Computed values

amorphous SiO2 with 4.1 OH per nm², Mo(CO)6 adsorbed on a full inhibitor layer of methanesulfonic acid (bound by MeSO3H + OH* → CH3SO3* + H2O; 3.4 per nm²), 1.45 nm² cell by transition-state theory on HSE06-D3(BJ)//r2SCAN+rVV10 (remark: not checked against measurements; one patch of a glass that a learned potential made; the slab has a lower form; with estimated vibrations) → Arrhenius activation energy of molecular desorption (250 °C) 0.56 eV, log10 of the rate constant of molecular desorption in s⁻¹ (150 °C) 9.7, log10 of the rate constant of molecular desorption in s⁻¹ (250 °C) 11.0, log10 of the rate constant of molecular desorption in s⁻¹ (350 °C) 11.9